[RPBE//rev-vdW-DF2] reaction Rh(acac)(cod)* → Rh(cod)* + acac* on Rh(111) precovered with 4.5 C2H5 per nm², 1.57 nm² cell, acac: acetylacetonate, cod: 1,5-cyclooctadiene (remark: the barrier may be too high, as the path starts above the reactants' lowest state; the reactant is unbound in this method, so this means little): intrinsic activation energy of the surface step, from the adsorbed reactant = 4.11 eV
[rev-vdW-DF2] dissociation of adsorbed CHCF into adsorbed CCF and H on Ir(100) (remark: this method missed its lab check): intrinsic activation energy of the surface step, from the adsorbed reactant = 1.16 eV, saddle-point energy with respect to the gaseous reactant = -3.28 eV